DFT results

formula & space group & theory & energy of mixing from Y3AlO6 and In3AlO6 in the R3 structure [meV/atom] \\
\hline
YIn₂AlO₆ & R3 & r2SCAN & 14.37 \\